bare m-HfO₂(1̄11) surface with HBr added (10.7 per nm²), recoil ejection of H3O from the surface, kick to the intact H₃O along the outward normal, no covalent anchoring, O sitting 1.57 Å lower than the highest atom, cell area 1.31 nm², 0 K
functional: r²SCAN
mean r(O-H) in the group before the kick: 1.01 Å
H-Br distance at its nearest contact with the surface (before the kick): 1.98 Å
Q_Bader(group) before recoil: 0.69 e
q_Bader of the kicked O (before the kick): -1.36 e